Computed values

Calculations on an unsupported 6-cation-layer Hf0.5Zr0.5O2 (110) slab cleaved from the tetragonal P42/nmc phase (indices based on a 3.6 × 3.6 × 5.2 Å unit cell, layered Hf/Zr ordering, 2 adsorbed HF per face, 26 Å² surface cell) with HSE06 on r²SCAN+rVV10 geometries (remark: not checked against measurements; the bare film is only metastable; it may have no barrier to the lower form; sensitive to the arrangement of H; only metastable) yield an IE shift vs. bare film (from bulk Ev, avg. of both faces) of -0.60 eV.
With r²SCAN on HSE06 geometries, we obtain for Ca on Hf's site next to Zr on Hf's site in monoclinic HfO2 [P21/c] (charge -1, spin 1/2, about C1 symmetry, nucleus: Hf with 7 O at 1.97 to 2.27 Å, 2.12 Å from the atom with the most spin) (remark: this charge is never the stable one) a net spin within the atom's Voronoi cell of -0.011 electrons.
With ωB97M-V/C-PCM//B3LYP-D4, we obtain for the aqueous cleavage of the Si-O bond of Si(OH)2-O in the ring Si(OH)2O(Si(OH)2O) (a cluster model of strained SiO2) by H3PO4 (1 M etchant, 3 more waters treated explicitly, associative channel) (remark: this method missed its lab check) a relative Gibbs energy of intermediate 1 (adduct, 25 °C, separated reactants = 0) of -7.8 kJ mol⁻¹ and a relative free energy of the product complex (PC) at 25 °C, with the sum of the isolated reactants set to zero of -81.7 kJ mol⁻¹.
Calculations on an O atom (neighbours Ga at 1.84 Å (which has 4 O), Ga at 1.92 Å (5 O), In at 2.08 Å (6 O)) in amorphous indium gallium zinc oxide with an atomic ratio of In:Ga:Zn = 3:2:1 (quenched, defect-free, sample ID 3) with HSE06 ΔSCF on r²SCAN geometries (remark: not checked against measurements; a learned potential made the glass) yield an O 1s BE shift vs. mean O BE of the defect-free film of -0.28 eV.
With DFT-HSE06, we obtain for a defect pair of substitutional Zn on the Al site and substitutional Y on the Al site in α-Al2O3 [R-3c] (most favourable atomic arrangement for each defect charge) (remark: not checked against measurements) a (+1/0) defect level above the top of the valence band of 0.68 eV, a shift per unit pressure of the (+1/0) defect level measured from the valence band edge, ET − EV of -10 meV/GPa and a pressure coefficient of EC − ε(+1/0) of 61 meV/GPa.
With ωB97M-V/SMD//B3LYP-D4 with no outer waters, we obtain for aqueous [Zr(C2H3O2)(OH)2(H2O)5]⁺ (dodecahedral, singlet, ligand bound by 1 carboxyl O; ligand, in any protonation state: acetate) a Zr IAO atomic charge of 1.74 e, a net IAO charge of the acetate ligand of -0.57 e, a mean IAO charge of the aqua ligands of 0.15 e, a ⟨q_IAO⟩ of the OH ligands of -0.47 e and a q_IAO(most positive H) of 0.438 e.
Calculations on acetylacetone (enol) adsorbed on fluorinated monoclinic ZrO2(001), with 7.5 bridging F per nm² (undissociated, 0.93 molecules/nm²) with rev-vdW-DF2//r²SCAN+rVV10 (remark: not checked against measurements) yield an electronic adsorption energy ΔE_ads, exothermic negative of -1.24 eV.
Calculations on the etch step (*Si)2(*SiH)Si(NH2) + HCl(g) → (*Si)2SiCl(NH2) + *SiH2 (HCl breaking the Si-Si dimer bond) on hydrogen-passivated Si(100)-2×1 surface with one hydrogen atom on each dimer atom (periodic slab with a lateral area of 1.18 nm²) with transition-state theory on rev-vdW-DF2//r²SCAN+rVV10 (remark: r2SCAN+rVV10 missed its lab check on barriers; a higher saddle may lie on the way) yield a log10 of the forward rate per vacant site (s⁻¹) from the gas at a reactant partial pressure of 1 Torr and 25 °C of -8.3, a log10 of the forward rate per vacant site (s⁻¹) from the gas at a reactant partial pressure of 1 Torr and 250 °C of -3.7 and a log10 of the forward rate per vacant site (s⁻¹) from the gas at a reactant partial pressure of 1 Torr and 600 °C of -1.0.
With LAK on r²SCAN geometries, we obtain for a Zn atom (bonded to 5 O; 3.63 Å from the defect) at an O vacancy (charge +2; the missing O was bonded to 4 In; nearest metals In at 2.4 Å, In at 2.4 Å, In at 2.7 Å, In at 2.9 Å and Zn at 3.6 Å) in a-InZnO (In:Zn = 2:1) (remark: such values missed their lab check; a learned potential made the glass) a zinc-67 quadrupolar coupling C_Q of 29.5 MHz.
With PBEsol on r²SCAN geometries, we obtain for Cd on Si's site in Ni3Si [Pm-3m] (remark: not checked against measurements) a Cd impurity formation energy, referenced to bulk Cd and bulk Si of 2.94 eV.
Calculations on an ordered monolayer of the carboxylic acid C7H6O2 (R-COOH → RCOO* + H*, R = phenyl, H* on a surface anion) on bare tetragonal SrTiO3(001), TiO2-ended (surface density 3.3 molecules per nm², 1 in each cell) with BEEF-vdW on rev-vdW-DF2 geometries (remark: not checked against measurements) yield an average reaction energy per adsorbate (uncoated surface and gas as reference, negative = favourable) of -2.12 eV.
With r²SCAN (VASP), we obtain for mercury on a cadmium site at an I2-type (0001) stacking fault in hexagonal CdSe [P6_3mc] (q = 0) a relaxation volume far from the fault of 1.4 Å3.
With DFT-r2SCAN, we obtain for interstitial N at the Σ5 (310)[001] symmetric tilt grain boundary in bcc Mo (N at one atom per 0.31 nm² of GB, loading along the GB normal at 0 K, no Poisson relaxation, 52-site bicrystal cell, narrowest dimension 5.2 Å, GB separation 13 Å, strain from clean bicrystal length L0, σ > 0 in tension) an axial stress at an applied strain of 0% of -2.8 GPa, an axial stress at an applied strain of 3% of 9.5 GPa, an axial stress at an applied strain of 6% of 19.0 GPa, an axial stress at an applied strain of 9% of 26.0 GPa, an axial stress at an applied strain of 9.75% of 23.8 GPa and an axial stress at an applied strain of 10.5% of 24.9 GPa.
Calculations on a Ga atom (bonded to 4 O at 1.83 to 1.89 Å) (the higher in coupling of 2 such) in amorphous indium gallium zinc oxide with an atomic ratio of In:Ga:Zn = 1:3:2 (quenched, defect-free, sample ID 8) with LAK on r²SCAN geometries (remark: such values missed their lab check; a learned potential made the glass) yield a ⁷¹Ga quadrupole coupling constant (C_Q) of 13.2 MHz.
Calculations on the reaction N2H4(g) + H* → N2H3* + H2(g) (exchange with a surface group; the molecule's H atom bonds to the surface group's H atom, and the rest of the molecule stays on the surface) at a surface In atom on H-terminated InN(0001) (H coverage of 3/4 monolayer, surface supercell of 1.30 nm²) with transition-state theory on rev-vdW-DF2//r²SCAN+rVV10 (remark: not checked against measurements; other bonds change too) yield a log10 of the rate constant in s⁻¹ from the adsorbed state at 400 °C of 7.9, a log10 of the rate constant in s⁻¹ from the adsorbed state at 550 °C of 8.9 and a log10 of the rate constant in s⁻¹ from the adsorbed state at 700 °C of 9.6.
With r²SCAN+rVV10, we obtain for Nb_4 on TiN(111):O, with O in all sites of the next N layer (most stable 3D or vertical isomer) (remark: an idealized termination) a minimum intra-cluster Nb-Nb bond length of 2.59 Å, a shortest bond length to surface O of 2.06 Å, a cluster charge by Bader (QTAIM) partitioning of 3.29 e, a Hirshfeld-partitioned net spin moment on the supported cluster of 1.0 μ_B and a binding energy of the cluster to the surface, relative to the free cluster in the same frozen geometry (positive if bound) of 8.43 eV.
Calculations on an O atom (neighbours Zn at 1.89 Å (which has 3 O), Zn at 1.95 Å (4 O), Zn at 1.97 Å (5 O), In at 2.14 Å (5 O); 2.17 Å from the defect) at an O vacancy (charge 0; the missing O was bonded to 1 In and 3 Zn; nearest metals In at 1.7 Å, Zn at 1.8 Å, Zn at 2.1 Å, Zn at 2.5 Å and In at 3.3 Å) in a-InZnO (In:Zn = 1:3) with HSE06 ΔSCF on r²SCAN geometries (remark: not checked against measurements; a learned potential made the glass; it may ionize in a larger cell) yield an O 1s BE shift vs. mean O BE of the defect-free film of -0.01 eV.
With rev-vdW-DF2, we obtain for the reaction AlCl4* → AlCl3* + Cl* on Al-terminated D023-ZrAl3(110) (remark: this method puts whole depositions too far uphill) a reaction energy for separately adsorbed reactants and products of -0.42 eV.
Calculations on an F atom (bonded to Zn of the surface; accepting 2 H bonds from O) of reacted NF3 (split into NO (with O from the slab, on O) and 3 × F (on Zn)) on hydroxylated wz-ZnO(0001) (5.6 μ-OH nm⁻²) (adsorption density 0.92 nm⁻²) with r²SCAN+rVV10 (remark: the slab has an unscreened polarization field; other products may be lower) yield a F–Zn(surf) bond length of 1.99 Å, a minimum H-to-acceptor distance in H-bonds accepted from oxygen donors of 1.45 Å and a vertical offset Δz from the highest non-H atom of the pre-adsorption surface of 0.6 Å.
Calculations on the reaction Si-O + HBr → Si-Br + H-O of one molecule with one Si-O bond in organosilicate glass (SiCOH) with one methyl group to three Si (modelled as Si30C10O55H30) (at one 1.61 Å bond picked as typical, with the attacked Si bonded to 4 O, and the leaving O to 2 Si at an angle of 138° to the bond, at the transition state) with r²SCAN+rVV10 (remark: the glass is a bond-switching model) yield a r(Si_attacked–O_leaving) of 2.25 Å, an internuclear distance r between the attacked silicon and the bromine of the attacking molecule of 2.30 Å, a distance between the Br of the molecule and the transferred H of 2.25 Å and a r(leaving O···transferred H) of 0.98 Å.
With PBE0-D3(BJ)//ωB97X-D3(BJ), we obtain for the gas-phase ion-pair formation e⁻ + SbCl2(SMe) → SbCl2⁻ + SMe⁺ (rearranged) + e⁻ (remark: not checked against measurements; a ground state's spin is unsure) a thermochemical threshold Eth(0 K) of 8.73 eV.
With r²SCAN + T-matrix and Boltzmann transport, we obtain for substitutional Na on the In site in bixbyite In2O3 [Ia-3] (-2 charge state on the C2 indium site, excluding phonon scattering by free carriers) (remark: this method missed its lab check on dopants that give free carriers; the defect's scattering is probably a little low; the change in the bonds probably reaches beyond the atoms calculated) a phonon thermal conductivity at 300 K and a defect density of 1 × 10¹⁷ cm⁻³ of 13.4 W/mK, a κL at 300 K with 1 × 10¹⁸ defects/cm³ of 13.4 W/mK, a κph (T = 300 K, n_def = 1 × 10¹⁹ cm⁻³) of 13.3 W/mK, a lattice thermal conductivity at 300 K for a defect concentration of 1 × 10²⁰ cm⁻³ of 12.2 W/mK and a lattice thermal conductivity at 300 K for a defect concentration of 1 × 10²¹ cm⁻³ of 8.31 W/mK.
With RPBE//rev-vdW-DF2, we obtain for the reaction Rh(CH2CHCHCH2)(Cp)* + O* → Rh(CH2CHCHCH2)* + cyclo[CH(O)CHCHCHCH]* on Rh(111) precovered with 10.2 O per nm² (simulation cell of 1.57 nm² in the surface plane) (remark: an adsorbate's ring lies on the surface, and has nearly left its metal; the barrier may be too high, as the path starts above the reactants' lowest state; the barrier may be too low, as DFT didn't follow the whole path; DFT didn't follow the whole path) a barrier height from the separately adsorbed reactants of 1.95 eV.
With ωB97M-V/SMD//B3LYP-D4, we obtain for the aqueous oxidation of the Si-Si bond of Si(SiH3)(OH)2-SiH3 (a cluster model of silicon) by H2O2 (4 further explicit waters, etchant at 1 mol/L, multistep oxidation) (remark: this method missed its lab check) an electronic energy of the entrance-channel complex relative to the separated-reactant asymptote of -41.4 kJ mol⁻¹, an electronic energy of the first transition structure (Si–O formation accompanied by H transfer) measured from the reactants at infinite separation of 6.9 kJ mol⁻¹, a relative electronic energy of the adduct intermediate (separated reactants set to zero) of 4.9 kJ mol⁻¹, a TS2 electronic energy relative to separated reactants (Si-O forms, Si-Si breaks, O-O breaks, H transfer) of 32.7 kJ mol⁻¹ and an electronic energy of the post-reaction complex with respect to the separated reactants of -589.6 kJ mol⁻¹.